Simulation summary

* Sc2NiPt3 (space group Cmmm): r²SCAN calculated band gap including spin-orbit coupling 0.00 eV
* Sn2SbSe4 (space group Fdd2): HSE calculated band gap including spin-orbit coupling 0.00 eV